Simulation summary

the aqueous cleavage of the Si-O bond of Si(OH)2-O in the ring Si(OH)2O(SiH2O) (a cluster model of strained SiO2) by OH⁻ with N(CH3)4⁺, 3 further explicit waters, etchant at 1 mol/L, its parts already together, associative path by ωB97M-V/C-PCM//B3LYP-D4 (remark: this method missed its lab check) => Gibbs energy barrier at 25 °C (largest rise from the reactants or any minimum reached first) 40.5 kJ/mol, log10 of the Eyring rate per bond in s⁻¹ (25 °C, 1 mol/L of preassociated etchant) 5.7
diindium trioxide (In$_2$O$_3$) (Ia-3, no. 206), bixbyite-type, (011)[100] shear, remaining stresses relaxed by RPBE => true shear stress (at 20.3% shear strain) 8.64 GPa, true shear stress (at 21% shear strain) 8.65 GPa, true shear stress (at 21.9% shear strain) 8.53 GPa, true shear stress (at 22.8% shear strain) 8.29 GPa, true shear stress (at 24.5% shear strain) 7.93 GPa
amorphous GaZnO_x (Ga/Zn = 5/1), O atom (neighbours Ga at 1.91 Å (which has 5 O), Zn at 1.92 Å (5 O), Ga at 2.07 Å (5 O), Zn at 2.13 Å (5 O); 3.68 Å from the defect) at an O vacancy (charge 0; the missing O was bonded to 3 Ga; nearest metals Ga at 1.6 Å, Ga at 1.7 Å, Ga at 2.1 Å, Zn at 2.8 Å and Ga at 3.0 Å), convolved with a 1 eV broadening function, energies calibrated on the observed peak of ZnO by r²SCAN with a full core hole (remark: such values missed their lab check; a learned potential made the glass) => onset of the O K-edge absorption (where the cross-section reaches 0.25 Mb) 531.96 eV, centroid of the O K-edge absorption (over 528 to 548 eV) 539.08 eV, peak energy of the O K-edge absorption (1st of 2 peaks) 533.4 eV, peak energy of the O K-edge absorption (2nd of 2 peaks) 540.3 eV
interstitial oxygen near the interface of SiO$_2$ with Si$_{0.75}$Ge$_{0.25}$(001) pseudomorphically strained to Si, 2.4 Å from interface 1 in a-SiO$_2$, bonded to 2 Si for q = 0 and to 2 Si for q = -2 by hybrid DFT (HSE06) (remark: one site in one model; the defect moves or rebonds away from this site; its depth differs with its charge; this method missed its lab check) => effective correlation energy U (charge -1) 0.56 eV
Ruddlesden-Popper Sr5Ti4O13 with 4 Pb for Sr in 2 formula units, lowest arrangement found, stress-free, space group P-1, the ideal Ruddlesden-Popper cell's axes a ≤ b by DFT (PBEsol) (remark: not checked against measurements) => lattice constant a 3.881 Å, lattice constant b 3.954 Å, lattice constant c 36.036 Å, volume per formula unit 276.00 Å³, mean bond angle at the anions that join octahedra 170.7 degrees, largest deviation of a cell angle from 90° 3.3 degrees
formation of Ti(CH$_2$)Cl$_3$ and CH$_4$ from Ti(CH$_3$)Cl$_3$ and CH$_3$ via gas-phase abstraction by ωB97X-D3(BJ) => activation entropy at 298 K and 1 bar (from separated reactants, doublet path) -129.0 J/(mol K), zero-point contribution to the activation enthalpy (from separated reactants, doublet path) -1.6 kJ/mol
gallium mononitride (GaN), Li–O complex (Li$_{Ga}$–O$_{N}$), charge 0, spin 1/2, about Cs symmetry, nucleus: O with 3 Ga at 1.95 to 1.97 Å and 1 Li at 2.01 Å, part of the defect, 3.49 Å from the atom with the most spin by r²SCAN on HSE06 geometries (remark: in a test radical the isotropic part was over 25% off the all-electron value) => isotropic ¹⁷O hyperfine coupling a 0.06 MHz, axial ¹⁷O hyperfine coupling b (A∥ = a + 2b) -0.71 MHz
polar orthorhombic hafnium(IV) oxide (Pca2$_1$, no. 29), substitutional Ce impurity at the Hf site (Ce$_{Hf}$) by hybrid DFT (HSE06) (remark: a further charge may be stable; not checked against measurements) => highest stable charge 0.00 e
bare θ-TaN(0001), ending in Ta, C atom (in C6MoO6; bonded to O and Mo, and to 3 Ta of the surface; one of 4 alike) of reacted Mo(CO)6 (split into C5MoO5 (on Ta) and CO (on Ta)), adsorption density 1.12 nm⁻² by PBEsol ΔSCF on r²SCAN+rVV10 geometries (remark: its lab check passed, but had no case like this; the surface is metastable, as it has a lower form; other products may be lower) => core-level C 1s binding energy (from the Fermi level, calibrated to one measured line) 284.70 eV
RuF5 on O-precovered Ru(0001) (9.8 O/nm²), A = 1.02 nm² by rev-vdW-DF2 => shortest bond from adsorbate F to surface Ru 2.11 Å, longest Ru-F bond length within the adsorbate 2.06 Å
gas-phase protonolysis TS for TaBr$_5$ + CH$_3$CH$_2$OH → Ta(CH$_3$CH$_2$O)Br$_4$ + HBr, reaction path with spin multiplicity 1 by ωB97X-D3(BJ) => magnitude of the imaginary frequency 701 cm-1, total Hirshfeld charge on the first reactant's atoms -0.06 e
F/AlN(0001) at θ = 0.75 F per surface Al, surface Al atom (bonded to 3 N; 2.0 Å below the adsorbate-free surface's top heavy atom) beside reacted ZnEt2 (split into C2H5Zn (on F) and C2H5 (on Al)), adsorption density 1.00 nm⁻² by PBEsol ΔSCF on r²SCAN+rVV10 geometries (remark: its lab check passed, but had no case like this; the slab has an unscreened polarization field; the slab's own field lowers the top's lines by roughly 0.55 eV against the substrate's; other products may be lower; less sure, as electrons probably drifted into a level that the hole pulls down) => core-level Al 2p3/2 binding-energy shift (relative to the substrate's own line) 0.79 eV